Simulation summary

| Compound | Space group | System | Functional | Bulk modulus B$_{0}$ [GPa] |
|---|---|---|---|---|
| HgCdAs$_{4}$ | F222 | superlattice with 1/1 periodicity | PET-OMAD-S (machine-learned potential) | 39 |
| WMoB$_{4}$ | P$\bar{6}$m2 | superlattice with 2/2 periodicity | PET-MAD-S 1.6 (machine-learned potential) | 262 |
| MgSrCa$_{2}$Si$_{2}$ | Pmc2$_{1}$ | superlattice with 1/1 periodicity | PET-OMat-S+D3(BJ) (machine-learned potential) | 39 |
| LuSbPNF$_{2}$ | Pm | superlattice with 2/2 periodicity | PET-MAD-S 1.6 (machine-learned potential) | 60 |
| CsCl-type AgLi | - | - | SevenNet-0 (machine-learned potential) | 40 |
| CdPb$_{3}$Se$_{2}$S$_{2}$ | R$\bar{3}$m | superlattice with 4/4 periodicity | PET-OMat-S (machine-learned potential) | 52 |
| MoSiC$_{2}$ | P6$_{3}$mc | - | PET-OMat-S (machine-learned potential) | 199 |
| BaSrZn₂N₂F₂ | P2₁/m | superlattice, 2/2 stacking | PET-MAD-S 1.6 (machine-learned potential) | 80 |
| CdMgSi$_{2}$P$_{4}$ | I$\bar{4}$ | - | MACE-MPA-0 (machine-learned potential) | 81 |
| GaAlNP | Pc | superlattice with 2/2 periodicity | PET-MAD-S 1.6 (machine-learned potential) | 114 |
| Zn$_{2}$MgCdSe$_{4}$ | P3m1 | - | DFT-PBEsol | 56 |
| ZrHfS$_{2}$Se$_{2}$ | P3m1 | superlattice with 1/1 periodicity | PBE+D3(BJ) | 38 |